{"formula": "Ag₂PdSn(112̄0)", "sg": "P6̄m2, #187", "case": "4.5 Å thin film", "xc": "PBEsol", "remark": "doubtful", "density of states within about 0.2 eV of the Fermi level [states/eV per atom]": 0.540}